DFT results

O3PtSr (space group Cmcm)
functional: SCAN+rVV10
formation energy: -1.9 eV per atom

Hg2MgS3 (space group Cc)
functional: PBEsol
electron effective mass: 0.09 m₀

ordered Ga0.5Al0.5As (space group Pmc2_1)
functional: SevenNet-l3i5 (machine-learned potential)
average volume per atom: 24 Å³/atom

Mn3Ti2W (space group P4/mmm)
functional: r2SCAN
magnetization M: 0.1 Bohr magnetons per atom

CoIr3 (space group Pm-3m), (001) plane strained biaxially by -2.4%
functional: r2SCAN
average volume per atom: 13 Å³/atom

CsI2O6Rb (space group Pm), lattice fixed to that of CsKI2O6
functional: PBEsol
theoretical electronic band gap: 2.3 eV

Al2O7Si2 (space group P2_1/m)
functional: SevenNet-0 (machine-learned potential)
remark: without LO-TO splitting
highest-frequency Γ mode without LO–TO splitting: 1092 cm⁻¹

NiTa3W2 (space group Cmmm)
functional: MACE-MPA-0 (machine-learned potential)
formation energy: -0.1 eV per atom

PtSe2TaTe2 (space group P-3m1)
functional: r2SCAN+rVV10
electronic DOS in a window of about ±0.2 eV centered on the Fermi energy: 0.389 states/eV per atom
Voigt–Reuss–Hill shear modulus: 24.72 GPa
Young's modulus (Voigt–Reuss–Hill average): 61.40 GPa
second-order elastic constant C11: 133.1 GPa
second-order elastic constant C12: 38.30 GPa
second-order elastic constant C13: 20.08 GPa

Cr3S8Ta (space group R-3m), moments aligned in the same direction
functional: PBEsol
electronic DOS in a window of about ±0.4 eV centered on the Fermi energy: 0.526 states/eV per atom
spin polarization near the Fermi level: 64.17 %
highest spin moment of any atom: 2.352 μB

B4TaV3 (space group P-1)
functional: PBEsol
formation energy: -0.8 eV per atom

NbO4V (space group P2_1/m)
functional: SCAN
remark: doubtful: it includes the strain energy of another functional's geometry
formation energy: -2.6 eV per atom

PtSSe (space group I2_12_12_1), lattice fixed to that of SnSSe
functional: PBEsol
electronic DOS in a window of about ±0.2 eV centered on the Fermi energy: 0.958 states/eV per atom

CrRh3 (space group Pm-3m), (001) plane strained biaxially by +2%
functional: PBEsol+DMFT
maximum dynamically screened moment of a d shell in the paramagnetic state: 1.790 μB
largest instantaneous d-shell magnetic moment: 2.716 μB
quasiparticle mass renormalization: 2.609

YGaSnSi (space group P4/mmm), +1% biaxial strain in the (110) plane
functional: HISS
average volume per atom: 21 Å³/atom

Be4HgS5 (space group I-4)
functional: r2SCAN
optical transition energy (median): 7.331 eV